DFT results

With r2SCAN meta-GGA, we obtain for BaEu(CN2)Br2 (space group Cm) a density-of-states mass of conduction electrons of 0.31 m_e, a N_C (300 K) of 4.4e+18 per cm³, a separation between the lowest conduction band and the next one of the same spin of 0.42 eV, an energy distance to the bottom of the conduction band of opposite spin of 0.21 eV, a hole effective mass of 45 m_e and a m_dh* of 16 m_e.
With r2SCAN meta-GGA, we obtain for NaCe3GeS7 (space group P63) a density-of-states mass of conduction electrons of 12 m_e, a N_C (300 K) of 1.1e+21 per cm³, a separation between the lowest conduction band and the next one of the same spin of 0.00 eV, an energy distance to the bottom of the conduction band of opposite spin of 0.39 eV, a m_dh* of 31 m_e and a N_V (300 K) of 4.2e+21 per cm³.
Calculations on LaGdCl3 (space group C2/m) with r2SCAN+rVV10 yield a density-of-states mass of conduction electrons of 3.6 m_e, a N_C (300 K) of 1.7e+20 per cm³, a separation between the lowest conduction band and the next one of the same spin of 0.01 eV, a hole effective mass of 4.6 m_e, a m_dh* of 5.9 m_e and a N_V (300 K) of 3.6e+20 per cm³.
With r2SCAN meta-GGA, we obtain for alumina (Al2O3) (space group C2/m) a density-of-states mass of conduction electrons of 0.40 m_e, a N_C (300 K) of 6.4e+18 per cm³, a ΔE to next CB of 1.01 eV, a hole effective mass of 4.0 m_e, a m_dh* of 7.4 m_e and a N_V (300 K) of 5.1e+20 per cm³.
Calculations on RbPb2NpBr8 (space group P2/m) with r2SCAN+rVV10 yield a density-of-states mass of conduction electrons of 5.7 m_e, a N_C (300 K) of 3.4e+20 per cm³, a separation between the lowest conduction band and the next one of the same spin of 0.02 eV, an energy distance to the bottom of the conduction band of opposite spin of 0.11 eV, a hole effective mass of 13 m_e and a m_dh* of 9.9 m_e.
With r2SCAN meta-GGA, we obtain for RbPbVO5 (space group C2/c) a density-of-states mass of conduction electrons of 1.2 m_e, a N_C (300 K) of 3.2e+19 per cm³, a ΔE to next CB of 2.33 eV, a hole effective mass of 5.4 m_e, a m_dh* of 11 m_e and a N_V (300 K) of 9.6e+20 per cm³.
Calculations on Zn2In2Se5 (space group R3m) with r2SCAN+rVV10 yield a density-of-states mass of conduction electrons of 0.075 m_e, a N_C (300 K) of 5.2e+17 per cm³, a ΔE to next CB of 0.92 eV, a hole effective mass of 0.80 m_e, a m_dh* of 2.0 m_e and a N_V (300 K) of 6.8e+19 per cm³.
With r2SCAN+U, we obtain for Sr6Co4O13 (space group C2/m) a density-of-states mass of conduction electrons of 6.2 m_e, a N_C (300 K) of 3.9e+20 per cm³, a separation between the lowest conduction band and the next one of the same spin of 0.29 eV, a hole effective mass of 4.4 m_e, a m_dh* of 6.0 m_e and a N_V (300 K) of 3.7e+20 per cm³.
With r2SCAN+U, we obtain for AmVSiO5 (space group P-1) a density-of-states mass of conduction electrons of 12 m_e, a N_C (300 K) of 1e+21 per cm³, a separation between the lowest conduction band and the next one of the same spin of 0.01 eV, a hole effective mass of 44 m_e, a m_dh* of 19 m_e and a N_V (300 K) of 2.1e+21 per cm³.
Calculations on copper(II) hexafluoroantimonate (CuSb2F12) (space group P-1) with r2SCAN+rVV10 yield a density-of-states mass of conduction electrons of 22 m_e, a N_C (300 K) of 2.5e+21 per cm³, a separation between the lowest conduction band and the next one of the same spin of 2.16 eV, a hole effective mass of 18 m_e, an in-plane hole mass of 12 m_e and a m_dh* of 14 m_e.
Calculations on Cu2ZrTe2S (space group C2/m) with r2SCAN meta-GGA yield a density-of-states mass of conduction electrons of 1.3 m_e, a N_C (300 K) of 3.7e+19 per cm³, a ΔE to next CB of 0.45 eV, a hole effective mass of 0.35 m_e, a m_dh* of 0.60 m_e and a N_V (300 K) of 1.2e+19 per cm³.
With r2SCAN meta-GGA, we obtain for K4CaPu3O12 (space group Im-3m) a density-of-states mass of conduction electrons of 9.6 m_e, a N_C (300 K) of 7.5e+20 per cm³, a separation between the lowest conduction band and the next one of the same spin of 0.00 eV, an energy distance to the bottom of the conduction band of opposite spin of 1.06 eV, a hole effective mass of 1.3 m_e and a m_dh* of 1.2 m_e.
With r2SCAN meta-GGA, we obtain for BaVO3Cl (space group Pnma) a density-of-states mass of conduction electrons of 3.8 m_e, a N_C (300 K) of 1.8e+20 per cm³, a ΔE to next CB of 0.00 eV, a hole effective mass of 3.6 m_e, a m_dh* of 8.2 m_e and a N_V (300 K) of 5.9e+20 per cm³.
Calculations on Sr3CdPdO6 (space group R-3c) with r2SCAN meta-GGA yield a density-of-states mass of conduction electrons of 8.0 m_e, a N_C (300 K) of 5.7e+20 per cm³, a ΔE to next CB of 0.00 eV, a hole effective mass of 2.3 m_e, a m_dh* of 5.0 m_e and a N_V (300 K) of 2.8e+20 per cm³.
With r2SCAN+rVV10, we obtain for ScAlSe3 (space group Pnma) a density-of-states mass of conduction electrons of 3.1 m_e, a N_C (300 K) of 1.4e+20 per cm³, a ΔE to next CB of 0.00 eV, a hole effective mass of 0.78 m_e, a m_dh* of 2.4 m_e and a N_V (300 K) of 9.5e+19 per cm³.
Calculations on Mg3Si6P8 (space group P4332) with r2SCAN meta-GGA yield a density-of-states mass of conduction electrons of 5.4 m_e, a N_C (300 K) of 3.2e+20 per cm³, a ΔE to next CB of 0.00 eV, a hole effective mass of 5.3 m_e, a m_dh* of 7.8 m_e and a N_V (300 K) of 5.4e+20 per cm³.
Calculations on C7H15ClN2O4 (space group P1) with r2SCAN+rVV10 yield a density-of-states mass of conduction electrons of 0.79 m_e, a N_C (300 K) of 1.7e+19 per cm³, a ΔE to next CB of 0.79 eV, a hole effective mass of 6.3 m_e, a m_dh* of 5.4 m_e and a N_V (300 K) of 3.2e+20 per cm³.
With r2SCAN+rVV10, we obtain for C12H14B2F8N2 (space group P21/c) a density-of-states mass of conduction electrons of 16 m_e, a N_C (300 K) of 1.7e+21 per cm³, a ΔE to next CB of 0.00 eV, a hole effective mass of 4.7 m_e, a m_dh* of 5.3 m_e and a N_V (300 K) of 3e+20 per cm³.
Calculations on Rb2PaUS6 (space group Fm-3m) with r2SCAN+rVV10 yield a density-of-states mass of conduction electrons of 3.2 m_e, a N_C (300 K) of 1.5e+20 per cm³, a separation between the lowest conduction band and the next one of the same spin of 0.00 eV, a hole effective mass of 0.63 m_e, a m_dh* of 3.2 m_e and a N_V (300 K) of 1.5e+20 per cm³.
Calculations on CrTiGeO6 (space group P42nm) with r2SCAN+U yield a density-of-states mass of conduction electrons of 10 m_e, a N_C (300 K) of 8.5e+20 per cm³, a separation between the lowest conduction band and the next one of the same spin of 0.00 eV, a hole effective mass of 1.9 m_e, a m_dh* of 1.8 m_e and a N_V (300 K) of 6.2e+19 per cm³.
Calculations on BaBiSe3 (space group C2/m) with r2SCAN+rVV10 yield a density-of-states mass of conduction electrons of 1.2 m_e, a N_C (300 K) of 3.1e+19 per cm³, a ΔE to next CB of 0.41 eV, a hole effective mass of 0.40 m_e, a m_dh* of 1.6 m_e and a N_V (300 K) of 5e+19 per cm³.
Calculations on BaAg2SiTe2Se2 (space group C2) with r2SCAN+rVV10 yield a density-of-states mass of conduction electrons of 0.43 m_e, a N_C (300 K) of 7.1e+18 per cm³, a ΔE to next CB of 1.52 eV, a hole effective mass of 0.32 m_e, a m_dh* of 0.33 m_e and a N_V (300 K) of 4.8e+18 per cm³.
With r2SCAN meta-GGA, we obtain for Ba2CuGaS4 (space group P21/m) a density-of-states mass of conduction electrons of 0.46 m_e, a N_C (300 K) of 7.9e+18 per cm³, a ΔE to next CB of 0.43 eV, a hole effective mass of 1.4 m_e, a m_dh* of 2.0 m_e and a N_V (300 K) of 7.2e+19 per cm³.
Calculations on MgNiGe2O6 (space group P21/c) with r2SCAN+U yield a density-of-states mass of conduction electrons of 0.37 m_e, a N_C (300 K) of 5.7e+18 per cm³, a separation between the lowest conduction band and the next one of the same spin of 1.27 eV, a hole effective mass of 6.1 m_e, a m_dh* of 7.1 m_e and a N_V (300 K) of 4.7e+20 per cm³.